reaction Al(hfac)I2* → Al(hfac)I* + I* on Al-terminated θ-CuAl2(001), hfac: hexafluoroacetylacetonate by harmonic transition-state theory on optB88-vdW//rev-vdW-DF2 (remark: the same calculation in rev-vdW-DF2 missed its lab check on barriers; an earlier saddle may be higher) -> log10 of the backward rate constant in s⁻¹ (300 °C, per site at unit coverages) 10.7, log10 of the reaction probability per collision from the gas (300 °C) 0.0
the reaction AlH3(N(CH3)3)* → AlH2(N(CH3)3)* + H* on Co(0001) by harmonic transition-state theory on r²SCAN+rVV10//rev-vdW-DF2 (remark: the same calculation in rev-vdW-DF2 missed its lab check on barriers; it probably has a faster way to split) -> log10 of the backward rate constant in s⁻¹ (300 °C, per site at unit coverages) 11.8, log10 of the reaction probability per collision from the gas (300 °C) 0.0
bond scission of adsorbed SiH2 that gives SiH* and H* on ruthenium (0001) by harmonic transition-state theory on RPBE//rev-vdW-DF2 -> log10 of the backward rate constant in s⁻¹ (300 °C, per site at unit coverages) 12.2
breakup of surface-bound SiBr2I into surface-bound SiBrI and Br fragments on (021)-oriented, Si-terminated C49 TiSi2 (crystal axes chosen so that a < c < b) by harmonic transition-state theory on RPBE//rev-vdW-DF2 (remark: the surface itself rearranges; the barrier may be far too high, as the path may not begin at the reactant's lowest pose) -> log10 of the backward rate constant in s⁻¹ (300 °C, per site at unit coverages) 2.7
elementary step Si2H6_ad → 2 SiH3_ad on Mo(110) with a Cl precoverage of 5.3 × 10¹⁴ atoms/cm², in-plane cell area 1.12 nm² by harmonic transition-state theory on optB88-vdW//rev-vdW-DF2 (remark: the same calculation in rev-vdW-DF2 missed its lab check on clean surfaces' barriers; the layer rearranges into a higher form than its reference, and a lower one may exist) -> log10 of the backward rate constant in s⁻¹ (300 °C, per site at unit coverages) 2.9, log10 of the reaction probability per collision from the gas (300 °C, if the layer doesn't block it) 0.0
surface step NiCl2* + SiCl3* → NiCl* + SiCl4* on the Ni/Si-terminated (111) face of NiSi by harmonic transition-state theory on r²SCAN+rVV10//rev-vdW-DF2 (remark: the same calculation in rev-vdW-DF2 missed its lab check on barriers; further bonds break past the saddle) -> log10 of the backward rate constant in s⁻¹ (300 °C, per site at unit coverages) 13.1
decomposition of adsorbed COH to adsorbed OH and adsorbed atomic carbon on the Cu(111) surface by harmonic transition-state theory on optB88-vdW//rev-vdW-DF2 (remark: the same calculation in rev-vdW-DF2 missed its lab check on barriers; a lower minimum than the products' lies just after the saddle) -> log10 of the backward rate constant in s⁻¹ (300 °C, per site at unit coverages) 3.4
the reaction SiCl2N(C(CH3)(NCH3))(CH3)* → SiClN(C(CH3)(NCH3))(CH3)* + Cl* on Sc/Si-terminated ScSi(010) (axes c < a < b) by harmonic transition-state theory on RPBE//rev-vdW-DF2 (remark: the program warned about an electronic state) -> log10 of the backward rate constant in s⁻¹ (300 °C, per site at unit coverages) 2.3
splitting of SiCl2SiCl3* into SiCl3* + SiCl2* on the mixed cobalt/silicon-terminated CoSi(100) surface by harmonic transition-state theory on optB88-vdW//rev-vdW-DF2 (remark: the same calculation in rev-vdW-DF2 missed its lab check on barriers; the saddle has no imaginary mode on a rigid slab; the barrier may be far too high, as the path may not begin at the reactant's lowest pose) -> log10 of the backward rate constant in s⁻¹ (300 °C, per site at unit coverages) 7.2
decomposition of surface-bound SiIOCH3 to surface-bound CH3O and SiI on silicon-terminated TaSi2(10-12) by harmonic transition-state theory on r²SCAN+rVV10//rev-vdW-DF2 (remark: the same calculation in rev-vdW-DF2 missed its lab check on barriers) -> log10 of the backward rate constant in s⁻¹ (300 °C, per site at unit coverages) 7.0
reaction WO(OH)Cl2* + H* → WOCl2* + H2O* on Si-terminated tetragonal WSi2(112) by harmonic transition-state theory on RPBE//rev-vdW-DF2 (remark: the saddle is only one stage's, and another may be higher; DFT didn't follow the whole path) -> log10 of the backward rate constant in s⁻¹ (300 °C, per site at unit coverages) 5.3
elementary step Si2H6_ad → 2 SiH3_ad on Ir(111) with a Si precoverage of 7.8 × 10¹⁴ atoms/cm², in-plane cell area 1.03 nm² by harmonic transition-state theory on RPBE//rev-vdW-DF2 -> log10 of the backward rate constant in s⁻¹ (300 °C, per site at unit coverages) -7.0, log10 of the reaction probability per collision from the gas (300 °C) -13.8
dissociation of adsorbed Si3H8 into SiH3SiHSiH3* and H* on Si-terminated t-MoSi2(112) (tetragonal) by harmonic transition-state theory on RPBE//rev-vdW-DF2 -> log10 of the backward rate constant in s⁻¹ (300 °C, per site at unit coverages) -1.5, log10 of the reaction probability per collision from the gas (300 °C) -10.4
Mo(NH3)F4* → MoF4* + NH3* on the Mo/N-terminated β-Mo2N(001) surface by harmonic transition-state theory on optB88-vdW//rev-vdW-DF2 (remark: the same calculation in rev-vdW-DF2 missed its lab check on barriers; the program warned about an electronic state; the barrier may be too low, as DFT didn't follow the whole path) -> log10 of the backward rate constant in s⁻¹ (300 °C, per site at unit coverages) 3.1
surface dissociation step AlHI* + * → AlH* + I* on Al/Ir-terminated IrAl(110) by harmonic transition-state theory on rev-vdW-DF2 (remark: this method missed its lab check on barriers; the barrier may be far too high, as the path may not begin at the reactant's lowest pose; DFT didn't follow the whole path; the saddle is mainly another motion than the bond's breaking) -> log10 of the backward rate constant in s⁻¹ (300 °C, per site at unit coverages) 7.2
Al(CH3CH(CH2)CH3)2(Cp)* → Al(CH3CH(CH2)CH3)(Cp)* + CH3CH(CH2)CH3* on the Al/Co-terminated CoAl(110) surface by harmonic transition-state theory on rev-vdW-DF2 (remark: this method missed its lab check on barriers; the program warned about an electronic state) -> log10 of the backward rate constant in s⁻¹ (300 °C, per site at unit coverages) 3.7
reaction of adsorbed Ti(CH3)Cl3 with adsorbed AlH2 to give adsorbed Ti(CH3)Cl2 and adsorbed AlH2Cl on Al-terminated γ-TiAl(110) by harmonic transition-state theory on optB88-vdW//rev-vdW-DF2 (remark: the same calculation in rev-vdW-DF2 missed its lab check on barriers; a bond is so stretched that an adsorbate may be little more than its pieces) -> log10 of the backward rate constant in s⁻¹ (300 °C, per site at unit coverages) 9.3
reaction SiH4* → SiH3* + H* on Ni-terminated δ-Ni2Si(100) (axes b < a < c) precovered with 1.9 (EtCp) per nm², in-plane cell area 1.57 nm² by harmonic transition-state theory on optB88-vdW//rev-vdW-DF2 (remark: the same calculation in rev-vdW-DF2 missed its lab check on clean surfaces' barriers) -> log10 of the backward rate constant in s⁻¹ (300 °C, per site at unit coverages) 13.1, log10 of the reaction probability per collision from the gas (300 °C, if the layer doesn't block it) 0.0
bond scission of adsorbed WOCl4 that gives WOCl3* and Cl* on tungsten (110) by harmonic transition-state theory on RPBE//rev-vdW-DF2 (remark: it probably has a faster way to split; no saddle, as the path falls straight to the products) -> log10 of the backward rate constant in s⁻¹ (300 °C, per site at unit coverages) 0.9, log10 of the reaction probability per collision from the gas (300 °C) 0.0
the reaction SiHOCH3* → SiOCH3* + H* on Si-terminated NbSi2(10-12) by harmonic transition-state theory on rev-vdW-DF2 (remark: this method missed its lab check on barriers) -> log10 of the backward rate constant in s⁻¹ (300 °C, per site at unit coverages) 9.4
decomposition of surface-bound AlH(CH3)2I to surface-bound AlH(CH3)I and CH3 on aluminum-terminated Al3Ti(110) by harmonic transition-state theory on optB88-vdW//rev-vdW-DF2 (remark: the same calculation in rev-vdW-DF2 missed its lab check on barriers; only an estimate, as no saddle converged) -> log10 of the backward rate constant in s⁻¹ (300 °C, per site at unit coverages) 9.3
reaction Rh(acac)3* → Rh(acac)2* + acac* on Al/Rh-terminated RhAl(110), acac: acetylacetonate by harmonic transition-state theory on RPBE//rev-vdW-DF2 (remark: DFT didn't follow the whole path) -> log10 of the backward rate constant in s⁻¹ (300 °C, per site at unit coverages) -1.2, log10 of the reaction probability per collision from the gas (300 °C) -30.0
surface step AlH(CH3)2I* + ScI2* → Al(CH3)2I* + ScHI2* on the Al/Sc-terminated (111) face of Al3Sc by harmonic transition-state theory on r²SCAN+rVV10//rev-vdW-DF2 (remark: the same calculation in rev-vdW-DF2 missed its lab check on barriers; the barrier may be too low, as DFT didn't follow the whole path) -> log10 of the backward rate constant in s⁻¹ (300 °C, per site at unit coverages) 11.4
decomposition of surface-bound SiH3SiHSiH3 to surface-bound SiH3SiH and SiH3 on silicon-terminated CoSi2(111) by harmonic transition-state theory on rev-vdW-DF2 (remark: this method missed its lab check on barriers; the saddle has no imaginary mode on a rigid slab) -> log10 of the backward rate constant in s⁻¹ (300 °C, per site at unit coverages) 8.5
the reaction AlH2(Me-amd)* → AlH(Me-amd)* + H* on Rh(111), Me-amd: N,N'-dimethylacetamidinate by harmonic transition-state theory on RPBE//rev-vdW-DF2 (remark: the path may not begin at the reactant's pose; no saddle was found on the path) -> log10 of the backward rate constant in s⁻¹ (300 °C, per site at unit coverages) 13.1, log10 of the reaction probability per collision from the gas (300 °C) 0.0